Task: estimate the r²SCAN result for Na4OsH6 (space group R-3c, no. 167) (at a temperature of 300 K).
Answer: frequency below which heat is carried in 100 nm grains (50%) 54 cm-1 and frequency below which heat is carried in 100 nm grains (90%) 123 cm-1

Task: estimate the r²SCAN result for Mg3BN3 (space group P4/mmm, no. 123).
Answer: rms displacement along one axis at 298 K (Mg) 0.077 Å, rms displacement along one axis at 298 K (B) 0.080 Å and rms displacement along one axis at 298 K (N) 0.081 Å

Task: estimate the r2SCAN+U result for NiV(PO4)2 (space group P2_1/m, no. 11) (remark: without LO-TO splitting).
Answer: top optical phonon 1258 cm⁻¹

Task: estimate the r²SCAN result for the In 3d photoelectron line of InS (space group I4/mmm, no. 139) (reference: indium, in space group 139).
Answer: binding energy from the valence band top 444.31 eV, binding energy shift 0.41 eV, initial state part of the shift -0.24 eV and screening part of the shift 0.64 eV